Calculated properties

With TASK, we obtain for N-decorated O vacancy near the interface of amorphous SiO2 on amorphous InGaZnO4 (6.4 Å into the amorphous InGaZnO4 from interface 1) (remark: one site in one model; a metastable level in HSE06; the glass itself may hold the carrier; includes a wider rearrangement of the stack; an unsure charge correction; the same calculation in HSE06 missed its lab check) a defect level (+4/+3) above EV of a-InGaZnO4 of 1.65 eV and a defect level (+3/+2) above EV of a-InGaZnO4 of 0.85 eV.